[linear response in PBEsol] RuIrBe2 [Fm-3m]: electron-phonon coupling λ = 0.67
[phonons alone in r2SCAN, at 300 K] SrIrSn2 [Cmcm]: mean free path of electrons at 300 K in r2SCAN = 8.2 nm
[anisotropic Eliashberg theory in PBEsol] MgHg2 [I4/mmm]: superconducting temperature by anisotropic Eliashberg theory = 0.4 K; vs experiment: superconducting temperature = 4 K (tI6 (MoSi2))
[r2SCAN+rVV10] Bi4Re2O13 [P21]: formation energy = -1.58 eV per atom
[r2SCAN meta-GGA] Hf2WTc2Os [P4/mmm]: magnetic moment = 0.00 μB per atom
[r2SCAN meta-GGA] Ba4TiSn3O12 [Im-3m]: electron effective mass = 0.36 electron masses
[DFT (PBEsol)] Lu2PI2 [P-3m1]: phonon-limited resistivity at 300 K = 26.9 μΩ cm
[r2SCAN+rVV10] K3NaH4 [R-3m]: magnetic moment = 0.00 μB per atom
[r2SCAN+D4] CuHgAlBr6 [P1]: density = 4.70 g/cm³, energy above competing phases = 35 meV/atom
[HSE06 hybrid DFT] KAu3Te2 [P-3m1]: calculated band gap = 1.27 eV
[r2SCAN meta-GGA] ScTiMoN [R3m] (remark: the magnetic order is undecided): magnetic moment = 0.11 μB per atom
[r2SCAN+rVV10] CaO [P63/mmc]: magnetic moment = 0.00 μB per atom
[r2SCAN+rVV10] NaBa2BiO [P4/mmm]: volume = 28.9 Å³ per atom
[anisotropic Eliashberg theory in PBEsol] Nb2ReTc [Fm-3m]: superconducting temperature by anisotropic Eliashberg theory = 0.0 K
[r2SCAN+rVV10] BaCrH3 [Pm-3m]: largest atomic moment = 3.22 μB, magnetisation = 0.79 T, size of the spin polarisation at Fermi level = 3 %, lead of parallel spins over the best other order = 132.5 meV per magnetic atom
[DD-r2SCANH with spin-orbit coupling] PbLaCuS3 [Cmcm]: calculated band gap = 2.26 eV; vs experiment: PbLaCuS3 (orthorhombic): band gap = 1.5 eV (approximate)